Crystal & Space group & Case & Theory & Remark & DOS within ~0.4 eV of E$_F$ [states/eV per atom] & Spin polarisation near the Fermi level [%] & net magnetic moment of the simulation cell (spin only) [μ_B] & max. atomic spin moment m$_s$ [μ_B] \\
\hline
ScTi3Fe8 & R3m & Mo substituting for Fe (site 1 of 4), 1 in 24 & r²SCAN & doubtful & 0.600 & -5.88 & 38.86 & 2.588 \\